DFT results

When the reaction Ga-O + H2 → Ga-H + H-O of one molecule with one Ga-O bond in amorphous Ga2O3 (at one 1.92 Å bond picked as typical, with the attacked Ga bonded to 5 O, and the leaving O to 3 Ga at angles of 113° and 115° to the bond, in the product) is calculated with r²SCAN+rVV10 (remark: a learned potential made the glass; other bonds change too; reducing the cations instead may be far more favourable), the Bader charge on the attacked Ga atom is 1.81 e, the Bader charge on the leaving O atom is -1.29 e, the QTAIM charge of the molecule's attacking H atom is -0.44 e and the transferred-H Bader charge is 0.65 e.